Computed values

triclinic ordered InP₀.₆₂₅Sb₀.₃₇₅ (P1, triclinic), substitutional Se on the Sb site (site 1 of 3), substituted fraction x = 1/6 by HSE06 (remark: doubtful: it includes the strain energy of another functional's geometry) → substitution energy -0.3 eV
Ca5Ag (P4/mmm) by HISS → theoretical band gap 0.0 eV
pyrite-type PbO₂ (Pa3̄, cubic), (0 0 1) facet, 5.4 Å thick film by r2SCAN+rVV10 → theoretical band gap 0.9 eV; vs expt.: bulk PbO2 (β, P42/mnm): optical gap 1.7 eV
tetragonal Pt₂Si, substitutional Ag on the Si site, substituted fraction x = 1/8 by r2SCAN+SOC → density of states within about 0.4 eV of the Fermi level 0.258 states/eV per atom
tetragonal tungsten iron boride W₂FeB₂ (P4/mbm, tetragonal), substitutional Al on the B site, substituted fraction x = 1/12 by PBEsol → density of states within about 0.4 eV of the Fermi level 0.542 states/eV per atom, spin polarisation near the Fermi level -29.15 %, net spin moment of the cell 9.668 μB, largest spin moment on one atom 1.587 μB
tetragonal ordered Hf₀.₅Ti₀.₅TaGe (I4mm, tetragonal), (1 0 0) facet, 3.8 Å thick film by r2SCAN → work function 3.9 eV
zinc-blende InAs, substitutional Mn on the In site, with 6.25% manganese by r2SCAN → largest spin moment on one atom 4.109 μB
tetragonal Y₅Au₄Al intermetallic (P4/mmm, tetragonal), (1 1 0) facet, 7.5 Å thick film by HSE06 → work function 3.4 eV
tetragonal Mo₂RhPt intermetallic (P4/mmm, tetragonal), neutral Pt antisite on the Mo site, supercell of 32 atoms by r2SCAN+rVV10+SOC → density of states within about 0.4 eV of the Fermi level 0.724 states/eV per atom
trigonal strontium magnesium arsenide SrMg₂As₂ (P3̄m1, trigonal), (101̄1) facet, 16.9 Å thick film by HISS → ionization energy 4.3 eV
rhombohedral Ga₂Al₃N₃P₂ (R3m, rhombohedral), substitutional Ge on the P site (next to 1 Al and 3 Ga), substituted fraction x = 1/8 by HSE06 → density of states within about 0.4 eV of the Fermi level 0.072 states/eV per atom
orthorhombic lanthanum ruthenium aluminum oxide LaRu₂AlO₆ (Pmn2₁, orthorhombic) by PBEsol → energy of formation -1.9 eV/atom
Sr3Gd4O9 (R3), neutral Sr interstitial, 32-atom cell, from the pure elements by PBEsol → defect formation energy 2.3 eV
orthorhombic TaNbWAl₉ intermetallic (Fmm2, orthorhombic), neutral Ta antisite on the Al site (next to 8 Al, 1 Nb, 1 Ta and 2 W), supercell of 36 atoms by r2SCAN → mean outward shift of the defect site's first shell of neighbours 0.008 Å, largest shift of a host atom 0.060 Å
cubic Ir₇In intermetallic (Fm3̄m, cubic), neutral B at an interstitial site, 32-atom cell, Ir-rich growth conditions by PET-OMAD-S (machine-learned potential) → defect formation energy 0.8 eV
tetragonal ordered Mg₃In₀.₅Al₀.₅ (P4/mmm, tetragonal), substitutional Sn on the Mg site (next to 4 In and 8 Mg), substituted fraction x = 1/24 by PBEsol → substitution energy -0.1 eV
monoclinic Cd₃Zn₃S₄Se₂ (C2, monoclinic), (1 0 0) facet, 6.0 Å thick film by rev-vdW-DF2 (remark: doubtful: it includes the strain energy of another functional's geometry) → surface energy 0.5 J/m2
β1-Cu₃Al, substitutional vanadium on the Cu site (next to 4 Al and 4 Cu), substituted fraction x = 1/24 by r2SCAN+D3(BJ)-ATM → substitution energy 0.8 eV
LaPtNi2 (C2/m), neutral Ni vacancy, 36-atom cell, from the pure elements by MACE-MPA-0 (machine-learned potential) → defect formation energy 1.2 eV
orthorhombic magnesium indium gallium oxide MgInGaO₄ (Imma, orthorhombic), substitutional Ge on the In site, substituted fraction x = 1/4 by optB88-vdW (remark: doubtful: it includes the strain energy of another functional's geometry) → substitution energy 1.0 eV
orthorhombic La₆Sc₃Pd₂Ir₁₀Sb₉ (C222, orthorhombic), dopants close together by optB88-vdW (remark: doubtful: it includes the strain energy of another functional's geometry) → interaction energy of the pair (negative for attraction) -0.052 eV
orthorhombic Ti₅NbAl₆ intermetallic (Immm, orthorhombic), (0 0 1) facet, 11.9 Å thick film by r2SCAN → mean distance to the nearest neighbour 2.783 Å, distance between the film's outermost nuclei 9.903 Å, shortest distance between two atoms 2.766 Å
trigonal calcium lead iodide Ca₂PbI₆ (P3̄1m, trigonal), neutral I monovacancy, supercell size: 27 atoms, reference: pure elements by TM (remark: doubtful: it includes the strain energy of another functional's geometry) → defect formation energy 3.3 eV
nickel phosphide Ni₃P, thin film exposing the (001) face, approximately 10 Å thick, with Pt on the outermost Ni sites by PBEsol → density of states within about 0.2 eV of the Fermi level 0.494 states/eV per atom
ZrCuAl (P-62m) by HSE06 → density of states within about 0.2 eV of the Fermi level 0.271 states/eV per atom
monoclinic CdSnGe₂O₆ (C2/c, monoclinic), (0 0 1) facet, 7.9 Å thick film by PBEsol → electron affinity 3.9 eV
BaHfAu2Ga2 (P-6m2), (11-20) surface, 6.7 Å film by HSE06 → theoretical band gap 0.0 eV
tetragonal MnAu₄Al₂ intermetallic (I4/mmm, tetragonal), substitutional Cu on the Mn site, substituted fraction x = 1/4 by LDA (remark: doubtful: it includes the strain energy of another functional's geometry) → substitution energy -0.4 eV
triclinic ordered MoS₀.₅Se₀.₇₅Te₀.₇₅ (P1, triclinic) by HSE06+D3(BJ) → theoretical widest gap near the Fermi level 1.172 eV, theoretical gap between filled and empty levels 1.172 eV
VPt3S8 (P-3m1), Bi substituting for Pt (site 1 of 2), 1 in 9 by r2SCAN+rVV10 → density of states within about 0.4 eV of the Fermi level 0.300 states/eV per atom, spin polarisation near the Fermi level 62.04 %, largest spin moment on one atom 1.394 μB
diamond-cubic Ge (Fd-3m) by GFN1-xTB (tight binding) → density of states within about 0.4 eV of the Fermi level 0.079 states/eV per atom
orthorhombic strontium magnesium antimonide Sr₂MgSb₂ (Cmc2₁, orthorhombic), (1 0 0) facet, 9.5 Å thick film by HISS (remark: doubtful: it includes the strain energy of another functional's geometry) → surface energy 0.8 J/m2